Computed values

At the r2SCAN meta-GGA level, Ti3NbMo5 in No. 44 shows a mean bond length at the Ti site for 14-fold coordination of 2.966 Å.